First-principles data

| crystal | symmetry | system | theory | remark | result |
|---|---|---|---|---|---|
| InVO4 | Cmcm | hole-type charge carriers | r²SCAN + spin-orbit coupling | - | Seebeck coefficient at 900 K and a carrier concentration of 1e+18 cm⁻³ 844 μV K⁻¹; Seebeck coefficient at 900 K and a carrier concentration of 1e+19 cm⁻³ 645 μV K⁻¹; Seebeck coefficient at 900 K and a carrier concentration of 1e+20 cm⁻³ 448 μV K⁻¹; Seebeck coefficient at 900 K and a carrier concentration of 1e+21 cm⁻³ 257 μV K⁻¹ |
| Ba4Au2AsP | P2/m | electrons | r²SCAN + spin-orbit coupling | The undoped crystal's own electrons and holes change the coefficient by 10 μV/K or more up to 10¹⁸ per cm³ at 600 K and up to 10¹⁹ at 900 K, and the second set's often at heavier doping and lower temperature too. Those values hang on the gap, and on giving electrons and holes the same relaxation time. r2SCAN usually makes a gap too narrow. HSE06 gives these bands a gap of 0.93 eV | Seebeck coefficient at 900 K and a carrier concentration of 1e+18 cm⁻³ -397 μV K⁻¹; Seebeck coefficient at 900 K and a carrier concentration of 1e+19 cm⁻³ -376 μV K⁻¹; Seebeck coefficient at 900 K and a carrier concentration of 1e+20 cm⁻³ -224 μV K⁻¹; Seebeck coefficient at 900 K and a carrier concentration of 1e+21 cm⁻³ -80 μV K⁻¹ |
| tetragonal PdO | P42/mmc | hole-type charge carriers | r²SCAN + spin-orbit coupling | The undoped crystal's own electrons and holes change the coefficient by 10 μV/K or more up to 10²¹ per cm³ at 300 K, up to 10²¹ at 600 K and up to 10²¹ at 900 K, and the second set's often at heavier doping and lower temperature too. Those values hang on the overlap, and on giving electrons and holes the same relaxation time. r2SCAN can close a real gap | Seebeck coefficient at 900 K and a carrier concentration of 1e+18 cm⁻³ 26 μV K⁻¹; Seebeck coefficient at 900 K and a carrier concentration of 1e+19 cm⁻³ 27 μV K⁻¹; Seebeck coefficient at 900 K and a carrier concentration of 1e+20 cm⁻³ 30 μV K⁻¹; Seebeck coefficient at 900 K and a carrier concentration of 1e+21 cm⁻³ 58 μV K⁻¹ |
| Cs2PdAs2 | Cmcm | electrons as charge carriers | HSE06 + spin-orbit coupling | - | Seebeck coefficient at 900 K and a carrier concentration of 1e+18 cm⁻³ -722 μV K⁻¹; Seebeck coefficient at 900 K and a carrier concentration of 1e+19 cm⁻³ -528 μV K⁻¹; Seebeck coefficient at 900 K and a carrier concentration of 1e+20 cm⁻³ -331 μV K⁻¹; Seebeck coefficient at 900 K and a carrier concentration of 1e+21 cm⁻³ -141 μV K⁻¹ |
| X2-Lu2SiO5 | - | electrons as charge carriers | r²SCAN + spin-orbit coupling | - | Seebeck coefficient at 900 K and a carrier concentration of 1e+18 cm⁻³ -541 μV K⁻¹; Seebeck coefficient at 900 K and a carrier concentration of 1e+19 cm⁻³ -345 μV K⁻¹; Seebeck coefficient at 900 K and a carrier concentration of 1e+20 cm⁻³ -162 μV K⁻¹ |
| Ca3VN3 | Cmcm | hole-type charge carriers | HSE06 + spin-orbit coupling | - | Seebeck coefficient at 900 K and a carrier concentration of 1e+18 cm⁻³ 795 μV K⁻¹; Seebeck coefficient at 900 K and a carrier concentration of 1e+19 cm⁻³ 596 μV K⁻¹; Seebeck coefficient at 900 K and a carrier concentration of 1e+20 cm⁻³ 397 μV K⁻¹; Seebeck coefficient at 900 K and a carrier concentration of 1e+21 cm⁻³ 193 μV K⁻¹ |
| MgCd4S5 | I-4 | hole-type charge carriers | HSE06 + spin-orbit coupling | - | Seebeck coefficient at 900 K and a carrier concentration of 1e+18 cm⁻³ 754 μV K⁻¹; Seebeck coefficient at 900 K and a carrier concentration of 1e+19 cm⁻³ 556 μV K⁻¹; Seebeck coefficient at 900 K and a carrier concentration of 1e+20 cm⁻³ 359 μV K⁻¹; Seebeck coefficient at 900 K and a carrier concentration of 1e+21 cm⁻³ 171 μV K⁻¹ |
| SnGe3S4 | Pm | electrons | HSE06 + spin-orbit coupling | - | Seebeck coefficient at 900 K and a carrier concentration of 1e+18 cm⁻³ -663 μV K⁻¹; Seebeck coefficient at 900 K and a carrier concentration of 1e+19 cm⁻³ -466 μV K⁻¹; Seebeck coefficient at 900 K and a carrier concentration of 1e+20 cm⁻³ -272 μV K⁻¹; Seebeck coefficient at 900 K and a carrier concentration of 1e+21 cm⁻³ -114 μV K⁻¹ |